First-principles data

When gaseous IrCp(CO)(PMe3) (name: carbonyl(cyclopentadienyl)(trimethylphosphine)iridium) is calculated with ωB97M-V//ωB97X-D3(BJ) (remark: the ion is at best metastable), the weight of Ir-centered 5d orbitals in the relaxed anion's excess-electron orbital is 31 %, the weight of C-centered 2p orbitals in the relaxed anion's excess-electron orbital is 30 %, the weight of P-centered 3p orbitals in the relaxed anion's excess-electron orbital is 10 %, the weight of P-centered 3s orbitals in the relaxed anion's excess-electron orbital is 6 %, the weight of Ir-centered 6s orbitals in the relaxed anion's excess-electron orbital is 6 % and the weight of O-centered 2p orbitals in the relaxed anion's excess-electron orbital is 5 %. When gaseous Ir(hfac)(CO) (name: carbonyl(hexafluoroacetylacetonato)iridium) is calculated with ωB97M-V//ωB97X-D3(BJ), the weight of Ir-centered 5d orbitals in the relaxed anion's excess-electron orbital is 58 %, the weight of Ir-centered 6s orbitals in the relaxed anion's excess-electron orbital is 36 % and the rms radius of the anion orbital holding the extra electron after geometry relaxation is 1.5 Å. We ran ωB97M-V//ωB97X-D3(BJ) on gaseous IrHCl2 (name: dichlorohydridoiridium) and found that its weight of Ir-centered 5d orbitals in the relaxed anion's excess-electron orbital is 76 %, its weight of Cl-centered 3p orbitals in the relaxed anion's excess-electron orbital is 18 %, its weight of Ir-centered 6s orbitals in the relaxed anion's excess-electron orbital is 6 % and its rms radius of the anion orbital holding the extra electron after geometry relaxation is 1.5 Å. When gaseous IrHF3 (name: trifluorohydridoiridium) is calculated with ωB97M-V//ωB97X-D3(BJ), the weight of Ir-centered 5d orbitals in the relaxed anion's excess-electron orbital is 82 %, the weight of F-centered 2p orbitals in the relaxed anion's excess-electron orbital is 17 % and the rms radius of the anion orbital holding the extra electron after geometry relaxation is 1.2 Å. We ran ωB97M-V//ωB97X-D3(BJ) on gaseous Ir(CO)(CNMe) (name: carbonyl(methyl isocyanide)iridium) and found that its weight of Ir-centered 5d orbitals in the relaxed anion's excess-electron orbital is 73 %, its weight of Ir-centered 6s orbitals in the relaxed anion's excess-electron orbital is 24 % and its rms radius of the anion orbital holding the extra electron after geometry relaxation is 1.4 Å. We ran ωB97M-V//ωB97X-D3(BJ) on gaseous IrCl(NH2) (name: amidochloroiridium) and found that its weight of Ir-centered 5d orbitals in the relaxed anion's excess-electron orbital is 86 %, its weight of Cl-centered 3p orbitals in the relaxed anion's excess-electron orbital is 10 % and its rms radius of the anion orbital holding the extra electron after geometry relaxation is 1.4 Å. When gaseous IrF(CO)2 (name: dicarbonylfluoroiridium) is calculated with ωB97M-V//ωB97X-D3(BJ), the weight of Ir-centered 5d orbitals in the relaxed anion's excess-electron orbital is 35 %, the weight of C-centered 2p orbitals in the relaxed anion's excess-electron orbital is 22 %, the weight of C-centered 2s orbitals in the relaxed anion's excess-electron orbital is 14 %, the weight of O-centered 2p orbitals in the relaxed anion's excess-electron orbital is 10 %, the weight of F-centered 2p orbitals in the relaxed anion's excess-electron orbital is 5 % and the weight of Ir-centered 6s orbitals in the relaxed anion's excess-electron orbital is 4 %. We ran ωB97M-V//ωB97X-D3(BJ) on gaseous IrH(CO)2 (name: dicarbonylhydridoiridium) and found that its weight of Ir-centered 5d orbitals in the relaxed anion's excess-electron orbital is 28 %, its weight of C-centered 2p orbitals in the relaxed anion's excess-electron orbital is 20 %, its weight of C-centered 2s orbitals in the relaxed anion's excess-electron orbital is 13 %, its weight of Ir-centered 6s orbitals in the relaxed anion's excess-electron orbital is 12 %, its weight of O-centered 2p orbitals in the relaxed anion's excess-electron orbital is 8 % and its fraction of the excess-electron orbital not spanned by the occupied free-atom shells at the anion equilibrium geometry is 15 %. When gaseous IrClBr (name: bromochloroiridium) is calculated with ωB97M-V//ωB97X-D3(BJ), the weight of Ir-centered 5d orbitals in the relaxed anion's excess-electron orbital is 93 % and the rms radius of the anion orbital holding the extra electron after geometry relaxation is 1.2 Å. We ran ωB97M-V//ωB97X-D3(BJ) on gaseous IrS2 (name: iridium disulfide) and found that its weight of Ir-centered 5d orbitals in the relaxed anion's excess-electron orbital is 78 %, its weight of S-centered 3p orbitals in the relaxed anion's excess-electron orbital is 14 %, its weight of Ir-centered 6s orbitals in the relaxed anion's excess-electron orbital is 7 % and its rms radius of the anion orbital holding the extra electron after geometry relaxation is 1.4 Å. We ran ωB97M-V//ωB97X-D3(BJ) on gaseous IrCp(SMe2) (name: (cyclopentadienyl)(dimethyl sulfide)iridium) and found that its weight of Ir-centered 5d orbitals in the relaxed anion's excess-electron orbital is 47 %, its weight of C-centered 2p orbitals in the relaxed anion's excess-electron orbital is 26 %, its weight of Ir-centered 6s orbitals in the relaxed anion's excess-electron orbital is 10 %, its weight of S-centered 3p orbitals in the relaxed anion's excess-electron orbital is 6 %, its fraction of the excess-electron orbital not spanned by the occupied free-atom shells at the anion equilibrium geometry is 7 % and its rms radius of the anion orbital holding the extra electron after geometry relaxation is 2.0 Å. We ran ωB97M-V//ωB97X-D3(BJ) on gaseous IrMe(CO)2 (name: dicarbonyl(methyl)iridium) and found that its weight of Ir-centered 5d orbitals in the relaxed anion's excess-electron orbital is 30 %, its weight of C-centered 2p orbitals in the relaxed anion's excess-electron orbital is 24 %, its weight of C-centered 2s orbitals in the relaxed anion's excess-electron orbital is 14 %, its weight of Ir-centered 6s orbitals in the relaxed anion's excess-electron orbital is 9 %, its weight of O-centered 2p orbitals in the relaxed anion's excess-electron orbital is 8 % and its fraction of the excess-electron orbital not spanned by the occupied free-atom shells at the anion equilibrium geometry is 13 %.